{"formula": "Ti4CdCu", "sg": "Cmmm, orthorhombic", "xc": "PET-MAD-S 1.6 (machine-learned potential)", "remark": "doubtful: the cell and its end members may not have kept one structure", "Ti2Cu–Ti2Cd mixing energy (I4/mmm endmembers as reference) [meV atom⁻¹]": 59.41}